According to r2SCAN+U, NiSn3(PO4)4 (Pm) has a main component Vzz of the EFG tensor at Ni of -6.86 ×10²¹ V/m², a Ni quadrupolar asymmetry parameter ηQ of 0.00, a Ni quadrupolar coupling magnitude of 26.9 MHz and a frequency of the uppermost Ni NQR line of 13.4 MHz.

According to r2SCAN, Zn4Ag3Co (P4/mmm, No. 123) has a density of states at the Fermi energy of 0.25 per eV per atom.